Simulation summary

GGA-PBEsol run on HfTi2V2N5 in #71, shear strain of +4.5% between the [100] and [001] directions finished: mean distance to the closest neighbouring atom = 2.042 Å, shortest center-to-vertex distance in the N coordination polyhedron = 2.014 Å, d_max from N to its first coordination shell = 2.275 Å
GGA-PBEsol run on Cs2BaSnI6 in #83, fixed Cs2PbSnI6 cell finished: mean distance to the closest neighbouring atom = 3.231 Å, average distance from the Ba site to its 6 nearest neighbors = 3.250 Å
GGA-PBE run on WMo2N3 in C2/m, +4.5% shear strain between [001] and [010] finished: mean distance to the closest neighbouring atom = 2.147 Å, shortest center-to-vertex distance in the W coordination polyhedron = 2.141 Å, d_max from W to its first coordination shell = 2.215 Å
GGA-PBEsol run on TiCo6Ge6 in #191, under biaxial strain of +2% in the (11-20) plane, other dimensions fixed finished: mean distance to the closest neighbouring atom = 2.456 Å, shortest center-to-vertex distance in the Ge coordination polyhedron = 2.416 Å, d_max from Ge to its first coordination shell = 2.607 Å
GGA-PBEsol run on AlBNAs in #160, under biaxial strain of -2.25% in the (10-10) plane, other dimensions fixed finished: mean distance to the closest neighbouring atom = 1.767 Å, shortest center-to-vertex distance in the B coordination polyhedron = 1.566 Å, d_max from B to its first coordination shell = 1.566 Å
GGA-PBE run on PbTiO3 in #221, fixed PbZrO3 cell finished: mean distance to the closest neighbouring atom = 2.267 Å, average distance from the Ti site to its 6 nearest neighbors = 2.094 Å
GGA-PBEsol run on CsCl-type RuSi, shear strain of +3.6% between the [001] and [110] directions finished: mean distance to the closest neighbouring atom = 2.478 Å, shortest center-to-vertex distance in the Si coordination polyhedron = 2.478 Å, d_max from Si to its first coordination shell = 2.563 Å
r²SCAN run on PbSnO3 in Pm-3m, on the lattice of PbTiO3 finished: mean distance to the closest neighbouring atom = 2.131 Å, average distance from the Sn site to its 6 nearest neighbors = 1.968 Å
GGA-PBEsol run on Zn2SSe in #156, under biaxial strain of -3.6% in the (0001) plane, other dimensions fixed finished: mean distance to the closest neighbouring atom = 2.296 Å, shortest center-to-vertex distance in the Se coordination polyhedron = 2.356 Å, d_max from Se to its first coordination shell = 2.396 Å
rev-vdW-DF2 run on Ge4SSe2Te in Pm, +4.5% uniaxial strain along [001], other dimensions held finished: mean distance to the closest neighbouring atom = 2.562 Å, shortest center-to-vertex distance in the S coordination polyhedron = 2.413 Å, d_max from S to its first coordination shell = 2.525 Å
r²SCAN run on Cs2PbSnBr6 in Fm-3m, +1.6% uniaxial strain along [001], other dimensions held finished: mean distance to the closest neighbouring atom = 3.176 Å, shortest center-to-vertex distance in the Cs coordination polyhedron = 4.159 Å, d_max from Cs to its first coordination shell = 4.192 Å
GGA-PBE run on ScInYN3 in #164, under biaxial strain of +1.5% in the (0001) plane, other dimensions fixed finished: mean distance to the closest neighbouring atom = 2.370 Å, shortest center-to-vertex distance in the In coordination polyhedron = 2.387 Å, d_max from In to its first coordination shell = 2.388 Å